Computed values

r2SCAN predicts that Ti2GeC MAX phase has a mean atoms-in-molecules (AIM) charge on Ti of 1.54 e, a mean atoms-in-molecules (AIM) charge on Ge of -1.03 e and a mean atoms-in-molecules (AIM) charge on C of -2.04 e.
r2SCAN gives Sc2ZrInN (P4/mmm) a mean atoms-in-molecules (AIM) charge on Sc of 1.45 e, a mean atoms-in-molecules (AIM) charge on Zr of 1.25 e, a mean atoms-in-molecules (AIM) charge on In of -2.07 e and a mean atoms-in-molecules (AIM) charge on N of -2.09 e.
r2SCAN gives Ag5In2F12 (C2/m) a mean atoms-in-molecules (AIM) charge on Ag of 0.87 e, a mean atoms-in-molecules (AIM) charge on In of 2.19 e and a mean atoms-in-molecules (AIM) charge on F of -0.73 e.
r2SCAN gives Bi(BF4)3 (P63/m) a mean atoms-in-molecules (AIM) charge on Bi of 2.43 e, a mean atoms-in-molecules (AIM) charge on B of 2.52 e and a mean atoms-in-molecules (AIM) charge on F of -0.83 e.
r2SCAN+rVV10 gives Sr3Al2P4 (Pnnm) a mean atoms-in-molecules (AIM) charge on Sr of 1.43 e, a mean atoms-in-molecules (AIM) charge on Al of 2.10 e and a mean atoms-in-molecules (AIM) charge on P of -2.13 e.
r2SCAN gives Sc6As2PSe3 (C2/m) a mean atoms-in-molecules (AIM) charge on Sc of 1.65 e, a mean atoms-in-molecules (AIM) charge on As of -1.81 e, a mean atoms-in-molecules (AIM) charge on P of -1.97 e and a mean atoms-in-molecules (AIM) charge on Se of -1.44 e.
r2SCAN+U+rVV10 gives ordered TiI1.5Br0.5 (Pmn21) a mean atoms-in-molecules (AIM) charge on Ti of 1.39 e, a mean atoms-in-molecules (AIM) charge on I of -0.68 e and a mean atoms-in-molecules (AIM) charge on Br of -0.75 e.
r2SCAN+rVV10 gives C7H6CuMo2N4O7 (P-1) a mean atoms-in-molecules (AIM) charge on Cu of 1.20 e, a mean atoms-in-molecules (AIM) charge on Mo of 2.78 e, a mean atoms-in-molecules (AIM) charge on C of 0.44 e, a mean atoms-in-molecules (AIM) charge on O of -1.02 e, a mean atoms-in-molecules (AIM) charge on N of -1.03 e and a mean atoms-in-molecules (AIM) charge on H of 0.24 e.